Calculated properties

When interstitial carbon near the 4H-SiC(0001)/Al<sub>2</sub>O<sub>3</sub> interface (interface 2, Al<sub>2</sub>O<sub>3</sub> against the C face ((000-1)) of 4H-SiC, 5.4 Å into the 4H-SiC, bonded to 1 C and 2 Si when charged +2, to 4 Si when charged -2) is calculated with TASK (remark: one site in one model; shallow levels aren't counted; the defect moves or rebonds away from this site; its depth differs with its charge), the stable charge with the Fermi level at the VBM of 4H-SiC is 2 e and the stable charge with the Fermi level at the CBM of 4H-SiC is -2 e.
We ran HSE06 on Hf on Al's site next to Mg on Al's site in α-Al2O3 in R-3c (charge -1, spin 1/2, about C3 symmetry, nucleus: Al with 6 O at 1.85 to 1.98 Å, 5.07 Å from the atom with the most spin, mean of 3 alike) (remark: the isotropic part lacks core polarization) and found that its principal ²⁷Al hyperfine value (smallest in size) is 3.37 MHz, its principal ²⁷Al hyperfine value (middle in size) is 3.50 MHz and its principal ²⁷Al hyperfine value (largest in size) is 4.31 MHz.
We ran r2SCAN on an O atom (bonded to 2 In and 1 Ga; 2.62 Å from the defect) at an O vacancy holding one H (charge +1; as H on metal; the missing O was bonded to 1 In and 2 Ga; nearest metals Ga at 1.9 Å, In at 2.3 Å, Ga at 2.8 Å, In at 3.5 Å and In at 3.6 Å) in amorphous In-Ga-O with In:Ga = 1:1 (remark: not checked against measurements; a learned potential made the glass; without the cell's charged background, about 0.2 eV higher per unit of positive charge; with the core hole its sign may differ) and found that its initial-state O 1s binding-energy shift (relative to its element's mean in the defect-free film) is -0.49 eV and its initial-state O 1s binding-energy shift (relative to the same atom without the defect) is 0.04 eV.
We ran HSE06 on r2SCAN+rVV10 geometries on the polar Pca2₁ phase of HfO<sub>2</sub> with 6.25 cat.% Y and compensating vacancies on 1.56% of O sites (film orientation (001), 0% biaxial strain, single quasi-random Hf<sub>30</sub>Y<sub>2</sub>O<sub>63</sub> supercell, lowest unconstrained path located for switching 32 formula units) (remark: not checked against measurements; the path passes a structure below both polar states) and found that its switching barrier is 35.0 meV per formula unit.
We ran r2SCAN+rVV10//rev-vdW-DF2 on (CH<sub>3</sub>)<sub>3</sub>CNH<sub>2</sub> on Mo(110) with 2.7 preadsorbed CH<sub>2</sub>CHCH<sub>2</sub> per nm² (slab area 1.12 × 10⁻¹⁴ cm² per cell) (remark: the same calculation in rev-vdW-DF2 missed its lab check on clean surfaces) and found that its adsorption energy (negative if bound) is -1.00 eV and its change in adsorption energy from the clean surface (positive if weaker) is 0.48 eV.
We ran PBEsol on a single adatom of Cu on Al(111) with one quarter of its top-layer sites taken by Co (remark: the adatom is partly embedded, or the surface buckles under it; probably depends on the cell's size; the clean slab's structure differs between functionals; the added element's arrangement is assumed) and found that its energy change on exchange with a surface atom is 0.516 eV.
We ran r2SCAN on a Ga atom (neighbours O at 1.85, 1.87, 1.87 and 1.90 Å; nearest metal Ga at 3.09 Å; 2.34 Å from the defect) at an O vacancy (charge +2; the missing O was bonded to 1 In and 2 Ga; nearest metals Ga at 2.0 Å, Ga at 2.3 Å, In at 2.5 Å, Ga at 2.9 Å and Ga at 3.1 Å) in amorphous In-Ga-O with In:Ga = 1:2 (remark: such values missed their lab check; a learned potential made the glass) and found that its quadrupole coupling C_Q of ⁷¹Ga is 34.4 MHz and its field-gradient asymmetry η is 0.12.
We ran rev-vdW-DF2 on the reaction Co(tmeda)Cl2* → Co(CH3N(CH2)CH2CH2N(CH3)CH3)Cl2* + H* on Co/Si-terminated CoSi(100) precovered with 3.8 I per nm² (1.56 nm² cell, tmeda: tetramethylethylenediamine) (remark: this method missed its lab check on clean surfaces' barriers; the search may have missed a lower arrangement of the layer) and found that its activation barrier from the adsorbed reactant is 1.34 eV.
When the ligand transfer O* + BF3 → O-BF2* + F*, which hands F to a top Si atom (originally bonded to 4 O) on amorphous SiO<sub>2</sub> at a free-OH density of 1.4 nm⁻² (periodic surface cell, 1.45 nm² in area) is calculated with r2SCAN+rVV10 (remark: not checked against measurements; one patch of a glass that a learned potential made; the site is in a strained three-membered ring; the surface is metastable, as it has a lower form), the adsorption energy before reaction (negative if bound) is -0.57 eV and the reaction energy (from the separated reactants to the product) is -1.99 eV.
When a Si dangling bond (backed by two O and one Si) with added S near the interface of SiO2 on Si(001) (model 2) (within non-crystalline SiO<sub>2</sub>, 0.9 Å from interface no. 1) is calculated with HISS (remark: one site in one model; a nearby site is lower; a lower state of another sort isn't counted; the site was built around H, so may be tight; a lower structure may be missing; the passivant also bonds to other atoms; includes a wider rearrangement of the stack; its rebonding leaves an atom further out short of a bond; not checked against measurements), the binding energy (positive if bound) relative to a free S atom (charge 0 before and after) is 3.82 eV.
When the reaction TiCl4 → TiCl3* + Cl* (dissociative adsorption) on (0001) face of ruthenium with 0.25 monolayer of atomic oxygen in a (2×2) superstructure on threefold hcp sites (slab model with a 1.01 nm² lateral cell) is calculated with r2SCAN+rVV10 (remark: this method missed its lab check on barriers; the product has a lower form; the saddle may be that of another motion), the reverse barrier is 0.14 eV.
We ran r2SCAN on a Zn atom (with a share of the trapped electrons; neighbours O at 1.98, 2.09 and 2.12 Å; nearest metal Zn at 2.55 Å; 1.58 Å from the defect) at an O vacancy (charge 0; the missing O was bonded to 1 In, 1 Ga and 2 Zn; nearest metals Zn at 1.6 Å, Zn at 1.7 Å, In at 2.2 Å, Ga at 2.4 Å and Zn at 2.8 Å) in amorphous In-Ga-Zn oxide (In:Ga:Zn = 1:3:6) (remark: a learned potential made the glass) and found that its gain of s electrons in the atom's sphere (relative to the same atom without the defect) is 0.06.
We ran ωB97M-V/SMD//B3LYP-D4 with no outer waters and a literature proton hydration energy on the dissociation of [Ce(C<sub>2</sub>O<sub>4</sub>)<sub>2</sub>(H<sub>2</sub>O)<sub>4</sub>]⁻ in water into [Ce(C<sub>2</sub>O<sub>4</sub>)<sub>2</sub>(OH)(H<sub>2</sub>O)<sub>2</sub>]²⁻, H<sub>2</sub>O and H⁺ (ligand, in any protonation state: oxalate) (remark: this method missed its lab check; the method's mean absolute error on like measurements is 4.1 log units) and found that its pKa at 25 °C is 12.8 and its standard Gibbs energy of reaction at 25 °C is 73.3 kJ/mol.
When the reaction AlMe3 → AlMe2* + Me* (dissociative adsorption) on pristine Re(0001) surface (slab model with a 1.05 nm² lateral cell) is calculated with r2SCAN+rVV10, the zero-point correction to the activation barrier (from the adsorbed state) is 0.00 eV, the zero-point correction to the transition-state energy (relative to the separated reactants) is 0.02 eV, the zero-point correction to the adsorption energy before reaction is 0.03 eV and the zero-point correction to the reaction energy (from the separated reactants to the product) is -0.01 eV.
We ran r2SCAN ΔSCF on a Zn atom (neighbours O at 1.95, 1.96, 1.98 and 1.99 Å; nearest metal Zn at 2.81 Å; 2.31 Å from the defect) at interstitial H (charge +1; as a hydroxyl; nearest metals Zn at 2.3 Å, Zn at 2.4 Å, Zn at 2.6 Å, Zn at 2.6 Å and Zn at 2.6 Å) in amorphous In-Zn-O with In:Zn = 1:2 (remark: not checked against measurements; a learned potential made the glass; without the cell's charged background, about 0.2 eV higher per unit of positive charge) and found that its core-level Zn 2p binding-energy shift (relative to its element's mean in the defect-free film) is 0.52 eV.
We ran r2SCAN on the 13 O atoms (those within 4 Å of the defect) at an O vacancy (charge +2; the missing O was bonded to 1 In, 1 Ga and 1 Zn; nearest metals Zn at 2.4 Å, Ga at 2.8 Å, In at 2.9 Å, Ga at 3.1 Å and Ga at 3.2 Å) in amorphous InGaZnO_x (In/Ga/Zn molar ratio 1/2/1) (remark: not checked against measurements; a learned potential made the glass; without the cell's charged background, about 0.2 eV higher per unit of positive charge) and found that its mean initial-state O 1s binding-energy shift (relative to the same atoms without the defect) is 0.24 eV.